DFT results

ferroelectric orthorhombic HfO2, Sr(Hf)–H(i) pair, charge 0, spin 1/2, about C1 symmetry, nucleus: Hf with 7 O at 2.02 to 2.24 Å, 3.1 Å from the atom with the most spin | DFT-HSE06 (remark: this charge is never the stable one; the electron may be partly the host's own; the isotropic part lacks core polarization) | isotropic hyperfine coupling constant of ¹⁷⁷Hf -6.37 MHz | ¹⁷⁷Hf dipolar HFC A_dip (A∥ = A_iso + 2A_dip) -0.26 MHz
α-cristobalite SiO2(101) with 4.9 single silanols per nm², band of the bend of OH bonded to Si (mixed with the motion of the slab's own bonds; the lower in wavenumber of 2 such; one mode per cell) at the reacting site after the step O-HfBr3* + NH3 → O-HfBr2(NH2)* + HBr (earlier: HfBr4 binds at O-H and loses Br as HBr), 1.6 nm² cell | r2SCAN+rVV10 (remark: the product may have lower forms; less sure, as it couples to atoms that were held) | contribution of the assigned motion to the band 71 %